DFT results

We ran HSE06@PBE on the (0001) face of β-Si₃N₄ (space group P6₃/m, hexagonal) (film 4.4 angstroms in thickness) and found that its calculated bandgap is 2.66 eV. When bulk Si3N4 (amorphous) is measured, the band gap is 5.0 eV (298 K).

When the (112̄0) face of AlCu₂Ag₂ (space group R3m, rhombohedral) (film 4.2 angstroms in thickness) is calculated with EAM (force field), the surface energy is 1.33 J m⁻².

When NiCuZn2 (space group Pmmm) (under -2.4% of biaxial strain in the (010) plane ({001} on the underlying tetragonal axes)) is calculated with DFT (PBE), the mean density of states in a window of roughly ±0.4 eV centred on EF is 0.384 states/eV per atom.

We ran DFT (r2SCAN) on the (100) face of TaTiSi₄ (space group C2/m, monoclinic) (film 13.6 angstroms in thickness) and found that its WF is 4.35 eV.